Compound, Space group, System, Theory, Mean Li half-cell voltage on discharge to 1.5 V [V], Li storage capacity down to 1.5 V [mAh/g], Relative volume change upon reaction with lithium down to 1.5 V [%]
orthorhombic BiMgF7, Imma, -, r2SCAN meta-GGA, 3.99, 366, 1
MgCoF6, R-3, "metal: Li, role: cathode", r²SCAN+U, 4.19, 544, 20
PbMgF6, R-3, -, r²SCAN+rVV10, 3.72, 310, 19
monoclinic SrBiF7, P21, -, r2SCAN meta-GGA, 3.93, 312, 6